| Formula | Method | r2SCAN+U full-QHA orientation-averaged linear expansion coefficient α$_L$(300 K) [10⁻⁶/K] | r²SCAN+U percentage of the other modes' thermal expansion canceled at 300 K by phonons that harden on expansion [%] | measured |
|---|---|---|---|---|
| cubic perovskite potassium nickel trifluoride | r²SCAN+U | 15.9 | 3 | linear thermal expansion coefficient = 16.8 10⁻⁶/K (cubic, single crystal, 275.3 K, from smoothed lattice parameters, X-ray lattice parameter) |